Computed values

Formula & Space group & Method & Result \\
\hline
orthorhombic GaBr₂ (gallium(II) bromide) & Pnna & DFT-HSE06 & theoretical band gap 3.71 eV \\
tetragonal Rh₃IrZn₂ & P4/mmm & DFT-r2SCAN & bulk modulus 224 GPa \\